DFT results

| crystal | theory | d_min(C–Co), adsorbate C to surface Co [Å] | C-C bond length of the adsorbed species [Å] |
|---|---|---|---|
| C6H6 adsorbed on Co(0001) | rev-vdW-DF2 | 2.01 | 1.44 |